Al6Ge4La2Pt (R-3m)
functional: r2SCAN
interband ε2 at 0.5 eV: 10
interband ε2 at 0.75 eV: 16
interband ε2 at 1 eV: 18
interband ε2 at 1.25 eV: 15
interband ε2 at 1.5 eV: 15
interband ε2 at 2 eV: 22

C6H10N6O4 (P-1)
functional: r2SCAN+rVV10
ΔE(VB1–VB2): 0.17 eV

AsCaFrO4 (P21/m)
functional: r2SCAN
band gap Eg neglecting spin-orbit coupling (r2SCAN): 4.45 eV

BaCsF6Hg (Imma)
functional: r2SCAN shifted to the HSE06 gap
long-wavelength index of refraction: 1.64
high-frequency dielectric constant: 2.69
refractive index n (λ = 589 nm): 1.88
birefringence in the long-wavelength limit: 0.258
refractive-index anisotropy at 589 nm: 0.626
direct absorption onset at α = 1 μm⁻¹: 2.28 eV